formula & symmetry & system & theory & N(E) within ~0.4 eV of EF [states/eV per atom] \\
\hline
ThSi2-type yttrium disilicide & I41/amd, tetragonal & Sn-on-Y substitution, on 1 of 10 sublattice sites & hybrid DFT (HSE06) & 0.362 \\
Ca2Ir2Al3 & C2/m, monoclinic & - & DFT (LDA) & 0.479 \\